First-principles data

crystal, system, theory, minimum O-Y distance between adsorbate O and surface Y [Å], "length of the shortest O-H···F H-bond, measured from the adsorbate H atom to the acceptor [Å]", maximum adsorption-induced O–H bond length change [Å], maximum adsorption-induced C–O bond length change [Å], maximum adsorption-induced C–H bond length change [Å]
"MeOH adsorbed on fluorinated bixbyite Y2O3(111), with 3.1 bridging F per nm²", "coverage 0.52 per nm², intact", r²SCAN+rVV10, 2.41, 1.61, 0.029, 0.012, -0.003